{"compound": "InGaZnO4 with an amorphous structure", "system": "O atom (bonded to 3 In and 1 Zn; 3.48 Å from the defect) at interstitial H (charge +1; as a hydroxyl; nearest metals Ga at 2.3 Å, Zn at 2.5 Å, Zn at 2.5 Å, In at 2.6 Å and Zn at 2.7 Å)", "method": "LAK on r2SCAN geometries", "remark": "such values missed their lab check; a learned potential made the glass", "quadrupole coupling C_Q of ¹⁷O [MHz]": 1.08}